CdZn6Se7 (space group R3m, no. 160)
functional: WC
remark: doubtful: it includes the strain energy of another functional's geometry
formation energy: -0.59 eV per atom

Mg2PN3 (space group Cmc21, no. 36)
functional: HSE06 hybrid DFT
formation energy: -1.08 eV per atom

CoPt2Ni (space group P4/mmm, no. 123)
functional: GGA-PBEsol
formation energy: -0.07 eV per atom

ZrNi4Ga (space group F-43m, no. 216)
functional: BEEF-vdW
formation energy: -0.42 eV per atom

Mg3Zn2Cu (space group Cmmm)
functional: GGA-PBEsol
formation energy: -0.06 eV per atom

Pd3WS3Se2 (space group Cm, no. 8)
functional: GGA-PBEsol
formation energy: -0.14 eV per atom

SrBi2O6 (space group P-31m)
functional: LAK
formation energy: -1.51 eV per atom

Cu3Sc3SeS5 (space group P31m, no. 157)
functional: rev-vdW-DF2
remark: doubtful: it includes the strain energy of another functional's geometry
formation energy: -1.15 eV per atom

Ta3HfC4 (space group Pmmm, no. 47)
functional: SOGGA
formation energy: -0.78 eV per atom

CdZn7S6Se2 (space group P3m1, no. 156)
functional: GGA-PBEsol
formation energy: -0.75 eV per atom

VMoSSe3 (space group P3m1)
functional: HSE06+D3(BJ)
formation energy: -0.88 eV per atom

CsRbK2ZnP2 (space group R3m, no. 160)
functional: HSE06 hybrid DFT
formation energy: -0.42 eV per atom

PbHgBr2I2 (space group C2/m, no. 12)
functional: r2SCAN+rVV10
formation energy: -0.88 eV per atom

SrLiIn4Pd2 (space group Immm, no. 71)
functional: GGA-PBEsol
formation energy: -0.54 eV per atom

In3GaN2As2 (space group Amm2, no. 38)
functional: HSE06 hybrid DFT
formation energy: 0.06 eV per atom

AgNiCu2 (space group Pmm2, no. 25)
functional: GGA-PBEsol
formation energy: 0.12 eV per atom

ScMnGe (space group P-62m, no. 189)
functional: vdW-DF-cx
remark: doubtful: it includes the strain energy of another functional's geometry
formation energy: -0.52 eV per atom

V6RhSi (space group Pm-3, no. 200)
functional: DFT-LDA
formation energy: -0.41 eV per atom

Cd2SiO4 (space group P-3m1, no. 164)
functional: GGA-PBEsol
formation energy: -1.80 eV per atom

In3As2 (space group R-3m)
functional: optB88-vdW
formation energy: -0.08 eV per atom

Na2PbGeTe3Se (space group Cm)
functional: PET-MAD-S 1.6 (machine-learned potential)
formation energy: -0.66 eV per atom

HgGa2PbCl4 (space group C2/m, no. 12)
functional: HSE06 hybrid DFT
formation energy: -0.80 eV per atom

ordered AlP0.2Sb0.8 (space group R3m, no. 160)
functional: rMS-RPBEl
remark: doubtful: it includes the strain energy of another functional's geometry
formation energy: -0.21 eV per atom

In2Ga3BSb6 (space group Pmm2, no. 25)
functional: PET-OMat-S (machine-learned potential)
formation energy: 0.06 eV per atom

ZrTiPd2Si4 (space group P4mm, no. 99)
functional: GGA-PBEsol
formation energy: -0.68 eV per atom

NbB3 (space group R-3m)
functional: WC
formation energy: -0.42 eV per atom

BaHfS3 (space group R-3c, no. 167)
functional: MACE-MPA-0 (machine-learned potential)
formation energy: -1.84 eV per atom

NiPtCuAl (space group Pmmm, no. 47)
functional: GGA-PBEsol
formation energy: -0.57 eV per atom

BaCd2AgSi (space group I4mm, no. 107)
functional: DFT-LDA
formation energy: -0.31 eV per atom

RbScZnCl6 (space group P312, no. 149)
functional: r2SCAN meta-GGA
formation energy: -2.06 eV per atom

RuPdAs (space group F-43m)
functional: r2SCAN meta-GGA
formation energy: -0.24 eV per atom

NaLi2As (space group R3m, no. 160)
functional: HSE06 hybrid DFT
formation energy: -0.65 eV per atom